DFT results

Calculations on CaLa2Sc2In5 (P4/mbm) with r2SCAN meta-GGA yield a formation energy from the elements of -0.50 eV per atom. With r2SCAN meta-GGA, we obtain for GaIn2Ni7As2 (C2/m, no. 12) a formation energy from the elements of -0.18 eV per atom. Calculations on Au2AgTa (P4/mmm, no. 123) with r2SCAN meta-GGA yield a formation energy from the elements of -0.07 eV per atom. Calculations on MgSnC2O6 (R-3, no. 148) with r2SCAN meta-GGA yield a formation energy from the elements of -1.77 eV per atom. Calculations on Pt12Ga3Si (P4/mmm) with r2SCAN meta-GGA yield a formation energy from the elements of -0.44 eV per atom. With r2SCAN meta-GGA, we obtain for GaRuZrSc (P4mm, no. 99) a formation energy from the elements of -0.67 eV per atom. Calculations on USbSe4 (C2/m) with r2SCAN+rVV10 yield a formation energy from the elements of -0.85 eV per atom. With r2SCAN meta-GGA, we obtain for AuSr6Ba2 (Fm-3m, no. 225) a formation energy from the elements of -0.21 eV per atom. Calculations on AlCrV (C2/m, no. 12) with r2SCAN meta-GGA yield a formation energy from the elements of -0.19 eV per atom. Calculations on Zn5Pt2Ba5 (C2/m, no. 12) with r2SCAN meta-GGA yield a formation energy from the elements of -0.43 eV per atom. With r2SCAN meta-GGA, we obtain for Al6Sr13Ge8O (C2/m, no. 12) a formation energy from the elements of -0.79 eV per atom. Calculations on CaRhAl (Pbcm) with r2SCAN meta-GGA yield a formation energy from the elements of -0.72 eV per atom.